## InGaZnO4 (P2/m), Se on O's site, with its cations ordered, on the O site with 1 Ga + 3 In neighbours at a mean 2.15 Å, net spin 1 μB at charge +1 and 0 μB at charge 0, in a metastable form at charge +1
HISS results
remark: one charge is never the lowest (negative U); this method missed its lab check
ε(+/0) − E<sub>v</sub>: 1.24 eV
donor ionization energy (+/0): 2.80 eV

## alpha-quartz silica (P3<sub>2</sub>21), Sn-Ge pair (Sn<sub>Si</sub>–Ge<sub>Si</sub>), net charge 0 e
r2SCAN results
remark: such values missed their lab check
initial-state O 1s core-level binding energy shift relative to the pristine crystal for an atom 3.1 Å from the defect center: 0.02 eV
initial-state Si 2p core-level binding energy shift relative to the pristine crystal for an atom 3.5 Å from the defect center: 0.00 eV
initial-state Si 2p core-level binding energy shift relative to the pristine crystal for an atom 3.6 Å from the defect center: -0.16 eV
initial-state Si 2p core-level binding energy shift relative to the pristine crystal for an atom 3.8 Å from the defect center: -0.01 eV
initial-state Si 2p core-level binding energy shift relative to the pristine crystal for an atom 4.0 Å from the defect center: -0.14 eV
initial-state Si 2p core-level binding energy shift relative to the pristine crystal for an atom 4.1 Å from the defect center: -0.10 eV